Computed values

* stack of MoSe2, MoSe2 and WSe2 (bottom to top) in AbA BcB CaC stacking, site letters run upward, cations lowercase and anions uppercase, layers constrained to equal in-plane lattice constants: r2SCAN+rVV10 (remark: not checked against measurements) share of the conduction band minimum on layer 2 from the bottom 0.00 %, share of the conduction band minimum on layer 3 from the bottom 0.00 %
* AbA-BaB-AcA-stacked MoS2/WS2/WS2 heterotrilayer (bottom layer first), site letters run upward, cations lowercase and anions uppercase, layers constrained to equal in-plane lattice constants: r2SCAN+rVV10 (remark: not checked against measurements) share of the conduction band minimum on layer 2 from the bottom 0.00 %, share of the conduction band minimum on layer 3 from the bottom 0.00 %
* stack of α-In2Se3 (fourfold side up), α-In2Se3 (fourfold side down) and α-In2Se3 (fourfold side down) (bottom to top) in AcBbA BcCaB CaAbC stacking, stacking listed bottom to top, anions in uppercase: r2SCAN+rVV10 (remark: not checked against measurements; rough, as the gap is nearly or fully closed) share of the conduction band minimum on layer 2 from the bottom 53 %, share of the conduction band minimum on layer 3 from the bottom 6 %